compound & case & functional & remark & result \\
\hline
the reaction Si2H6* → SiH3SiH2* + H* on Si-terminated tetragonal MoSi2(112) precovered with 16.9 F per nm² & 1.24 nm² cell & rev-vdW-DF2 & this method missed its lab check on clean surfaces' barriers; the layer has a lower arrangement that the search missed; the surface itself rearranges; the layer rearranges into a higher form than its reference, and a lower one may exist; may include a further rebuilding of the surface & transition-state energy relative to the gas-phase reactant 0.99 eV; transition-state destabilization relative to the clean surface, both energies referenced to the gas (positive = less stable) 0.96 eV \\
surface step IrCl(CO)3(ads) → IrCl(CO)2(ads) + CO(ads) on Al/Ir-terminated IrAl(110) with a preadsorbed CH3CH(CH2)CH3 coverage of 2.0 nm⁻² & slab cell with a surface area of 1.02 nm² & RPBE//rev-vdW-DF2 & further bonds break past the saddle & transition-state energy relative to the gas-phase reactant -1.06 eV \\
reaction Ru(cod)(CO)3* → Ru(cyclo[CCH2CH2CHCHCH2CH2CH])(CO)3* + H* on Ru(0001) precovered with 1.3 cod per nm² & 1.59 nm² cell, cod: 1,5-cyclooctadiene & rev-vdW-DF2 & this method missed its lab check on clean surfaces' barriers; only an estimate, as no saddle converged & transition-state energy relative to the gas-phase reactant -3.51 eV; transition-state destabilization relative to the clean surface, both energies referenced to the gas (positive = less stable) 0.24 eV \\
CH3CH2I(a) → CH2CH2I(a) + H(a) on the Mo(110) surface with a preadsorbed oxygen density of 10.7 atoms/nm² & slab cell with a surface area of 1.12 nm² & rev-vdW-DF2 & this method missed its lab check on clean surfaces' barriers; the layer has a lower arrangement that the search missed; the barrier may be too high, as the path starts above the reactants' lowest state; the layer rearranges into a higher form than its reference, and a lower one may exist; any barrier to entering the layer is left out; further bonds break past the saddle & transition-state energy relative to the gas-phase reactant -0.05 eV \\